Task: estimate the r²SCAN+rVV10 result for spinel La2CdSe4.
Answer: cell volume per atom 32.0 Å^3/atom

Q: What does r2SCAN give for V_{Sr}× in Sr3AgSn2 in Pnma, No. 62?
A: The change in net spin moment caused by a single vacancy is 0.00 Bohr magnetons.

Task: estimate the LDA result for a (110) slab of alpha-divanadium carbide.
Answer: surface energy γ 3.61 J/m2

Task: estimate the HSE06 result for MgZn3Se4 in Pmn21.
Answer: theoretical E_gap 2.79 eV

Task: estimate the HSE06 result for barium zincate in P3_121, No. 152.
Answer: theoretical direct gap Eg^dir 4.00 eV

Task: estimate the r2SCAN result for osmium ditelluride in Pnnm, No. 58.
Answer: E_form -0.15 eV per atom

Q: What does r2SCAN give for W4B3 in Pc, No. 7?
A: The theoretical E_gap is 0.00 eV.

Q: What does r2SCAN give for the (001) surface of ZrSiSe in P4/nmm?
A: The surface energy γ is 0.15 J/m2.

Q: What does r²SCAN+rVV10 give for a (001) slab of Li6Ba2Mg in C2/m, No. 12?
A: The surface energy γ is 0.45 J/m2.

Q: What does r2SCAN give for a (111) slab of Zr2Cu2Si3 in P4/nmm, No. 129?
A: The work function Φ is 4.18 eV.

Q: What does r2SCAN give for SrPdAs in P63/mmc?
A: The E_form is -1.08 eV per atom.

Task: estimate the r2SCAN result for AuSn7Ge16O48 in C2, No. 5.
Answer: E_form -1.66 eV per atom